Computed values

Task: estimate the PET-OMat-S+D3(BJ) (machine-learned potential) result for CaINSr(112̄0) [R3̄m] (3.9 Å film).
Answer: surface energy γ 0.51 J/m²

Task: estimate the DFT-HSE06 result for Ni₂Pt₂W(110) [C2/m] (9.5 Å film) (remark: doubtful: it includes the strain energy of another functional's geometry).
Answer: surface energy γ 2.71 J/m²

Task: estimate the DFT-r2SCAN result for Ba₄BiOSb(100) [I4mm] (13.0 Å film).
Answer: surface energy γ 0.63 J/m²

Q: What does PET-OMat-S (machine-learned potential) give for Mo₆NbTa₅(001) [Immm] (13.5 Å film)?
A: The surface energy γ is 2.61 J/m².